With r2SCAN+rVV10, we obtain for As3 Ge1 Si2(20-1) surface in No. 12 a surface energy of 0.15 J/m2.

Calculations on Ag2 Nb1(10-12) surface in No. 191 with r²SCAN yield a surface energy of 1.66 J/m2.

Calculations on tetragonal Mn2RhSn(013) surface with r²SCAN yield a surface energy of 1.40 J/m2.

With r²SCAN, we obtain for L21 Cu2MnAl(110) surface a surface energy of 1.58 J/m2.

With r²SCAN, we obtain for Bi1 Ca2 Mn1 O6(11-2) surface in No. 14 a surface energy of 0.73 J/m2.

With r²SCAN, we obtain for bcc Fe(111) surface in No. 229 a surface energy of 2.76 J/m2. Experimentally, Fe (δ, Im-3m) has a mean surface energy of 2.22 J/m² (high temperature, near melting point).

With r2SCAN+rVV10, we obtain for In1 K1 Se2(110) surface in No. 122 a surface energy of 0.45 J/m2.

Calculations on the (130) surface of Ca8As5Br in I-4 with r²SCAN yield a surface energy of 0.74 J/m2.

Calculations on B1 Pt2 Sc1(10-10) surface in No. 180 with r²SCAN yield a surface energy of 1.90 J/m2.

Calculations on Li2 Mg1 Si1(111) surface in No. 215 with r²SCAN yield a surface energy of 0.68 J/m2.

Calculations on Fe1 O6 Sr3(11-3) surface in No. 14 with r²SCAN yield a surface energy of 0.45 J/m2.

With r²SCAN, we obtain for Br1 Cu4 S3(010) surface in No. 31 a surface energy of 0.33 J/m2.

With r²SCAN, we obtain for Ni1 Sn1 Tm1(100) surface in No. 62 (spin polarization neglected) a surface energy of 1.43 J/m2.

Calculations on Cu1 P1 S3(112) surface in No. 136 with r2SCAN+rVV10 yield a surface energy of 0.39 J/m2.

Calculations on Bi2 O5 S1(10-1) surface in No. 1 with r²SCAN yield a surface energy of 0.36 J/m2.

Calculations on P1 Sb1 Sn1 Zn1(021) surface in No. 9 with r2SCAN+rVV10 yield a surface energy of 0.68 J/m2.

With r²SCAN, we obtain for the (11-1) surface of Sr2NdRuO6 in P21/c a surface energy of 1.09 J/m2.

With r²SCAN, we obtain for Se4 Zr3(010) surface in No. 65 a surface energy of 0.42 J/m2.

Calculations on Al1 Ce1 Si2(10-12) surface in No. 164 with r²SCAN yield a surface energy of 0.84 J/m2.

With GGA-PBEsol, we obtain for the (001) surface of HfVGe in I4/mmm a surface energy of 2.12 J/m2.

With r²SCAN, we obtain for α-MnAs(10-12) surface a surface energy of 0.83 J/m2.

With GGA-PBEsol, we obtain for the (11-20) surface of Zr2NiAl3 in R-3m (no spin) a surface energy of 2.03 J/m2.

Calculations on the (10-10) surface of nickeline (NiAs) (spin polarization neglected) with r2SCAN+rVV10 yield a surface energy of 1.17 J/m2.

With r²SCAN, we obtain for Cd2 S3 Zn1(010) surface in No. 36 a surface energy of 0.44 J/m2.